Simulation summary

Calculations on the interface between Ta(110) and rutile-structured TiO2(110) with r2SCAN+rVV10 yield an interfacial distance of 1.32 Å.
With r2SCAN+rVV10, we obtain for W(110) on HfO2(100) (polar orthorhombic hafnia structure) an interfacial distance of 1.52 Å.
With r2SCAN+rVV10, we obtain for Pb(001) on Li3PO4(110) (lithiophosphate structure) an interfacial distance of 2.94 Å.
Calculations on Ir(001) on ZnGa2O4(001) (spinel structure) with r2SCAN+rVV10 yield an interfacial distance of 1.78 Å.
Calculations on Ni(111) on LaInO3(100) (orthorhombic perovskite structure) with r2SCAN+rVV10 yield an interfacial distance of 1.69 Å.
With r2SCAN+rVV10, we obtain for the interface between Ir(111) and CdF2(111) an interfacial distance of 2.13 Å.
Calculations on the interface between Rh(111) and SrHfO3(001) with r2SCAN+rVV10 yield an interfacial distance of 1.73 Å.
With r2SCAN+rVV10, we obtain for Sb(0001) on Ga2O3(010) (β-gallia structure) an interfacial distance of 2.16 Å.